DFT results

r2SCAN predicts that Br_S (site 3 of 6) in ordered Hg₀.₅Zn₀.₅S in Cm (1 in every 18 substituted) has a ΔE_sub of 0.72 eV.